Calculated properties

Ca2AgSn5 intermetallic (space group I-42m) was studied in r2SCAN meta-GGA, where its heat of formation equals -0.3 eV atom⁻¹.